Simulation summary

L12 Ni3Ge (space group Pm-3m)
functional: r²SCAN
mean Fermi speed: 1.506 10⁵ m/s

omega-phase titanium
functional: LAK
mean Fermi speed: 1.947 10⁵ m/s